Computed values

## ordered Al0.125Ga0.875N [No. 156]
DFT-PBEsol results
enthalpy of mixing ΔH_mix from the P63mc end members GaN and AlN: 2.105 meV atom⁻¹

## ordered Al0.5Ga0.5N [No. 8]
MACE-MPA-0 (machine-learned potential) results
enthalpy of mixing ΔH_mix from the P63mc end members GaN and AlN: 2.177 meV atom⁻¹

## AlGa2N3 [Cmc21]
WC results
enthalpy of mixing ΔH_mix from the P63mc end members GaN and AlN: -1.119 meV atom⁻¹